DFT results

Q: What does DFT-LDA give for tetragonal Ge4SnSeTe4 [P4mm, tetragonal] (remark: doubtful: it includes the strain energy of another functional's geometry)?
A: The ΔE_f is 0.11 eV per atom.

Task: estimate the MACE-MPA-0 (machine-learned potential) result for orthorhombic ordered GaSb0.5As0.5 [Pmm2, orthorhombic] (under biaxial strain of -1% in the (001) plane).
Answer: average volume per atom 26.4 Å³ per atom

Task: estimate the PBE+D3(BJ) result for trigonal NbWMo2S8 [P3m1, trigonal].
Answer: average volume per atom 17.6 Å³ per atom

Q: What does DFT (PBE) give for monoclinic Pt2Co2SiGe3 [Pm, monoclinic]?
A: The calculated E_g is 0.00 eV.

Q: What does DFT (r2SCAN) give for orthorhombic Ti2MoN3 [Immm, orthorhombic] (under 8 GPa pressure)?
A: The cell length a is 2.958 angstrom, the b-axis length is 4.232 angstrom, the cell length c is 9.079 angstrom, the density ρ is 6.829 g cm⁻³, the ⟨d_NN⟩ is 2.085 angstrom and the smallest first-neighbour distance of titanium is 2.063 angstrom.

Task: estimate the DFT (r2SCAN) result for a freestanding sheet of ScSbSeTe2.
Answer: softest optical mode frequency at q = 0 (negative if unstable) 49.77 cm^-1

Task: estimate the DFT (r2SCAN) result for tetragonal ordered Hf0.5Zr0.5O2 [P-4m2, tetragonal] (uniaxial strain ∥ [110]: -0.8%) (remark: doubtful).
Answer: hole effective mass m_h* harmonically averaged over directions 1.294 m₀

Task: estimate the DFT (PBEsol) result for InGaZnO4 [R3m] (+3.38% shear strain between [0001] and [1-100]).
Answer: energy relative to the unstrained structure 2.513 meV per atom and shearing stress (τ) 2.017 GPa